We ran a hydrogen-like model (on r2SCAN's band mass) on interstitial Cu in zinc-blende InP in F-43m (remark: a hydrogen-like estimate) and found that its donor energy level below the bottom of the conduction band is 0.01 eV and its ionisation energy of the defect's deepest level with respect to the closer band edge is 0.01 eV.
We ran r2SCAN, against HSE06's band edges on the Mn(Ga) defect in GaN and found that its donor energy level below the bottom of the conduction band is 1.84 eV, its acceptor level position above Ev is 2.10 eV and its ionisation energy of the defect's deepest level with respect to the closer band edge is 1.36 eV.